At the vdW-DF3-opt1 level, TiNb3C4 (Pmm2) shows a N(E) within ~0.2 eV of EF of 0.462 states/eV per atom.
According to MACE-MPA-0 (machine-learned potential), Mn2AgSnSe4 (I-42m) has a softest optical mode frequency at q = 0 (negative if unstable) of 40.86 cm⁻¹.
At the r2SCAN meta-GGA level, Mg3CuN (Pm-3m) shows a V/N of 14.8 Å³/atom.
According to r2SCAN meta-GGA, Y3O4Br (P4/mmm) (remark: doubtful: the cell is unstable against strain in DFT) has an elastic stiffness coefficient c11 of 189.9 GPa, an elastic stiffness coefficient c12 of 65.06 GPa, an elastic stiffness coefficient c13 of 18.18 GPa, an elastic stiffness coefficient c33 of 88.79 GPa and an elastic stiffness coefficient c44 of -9.19 GPa.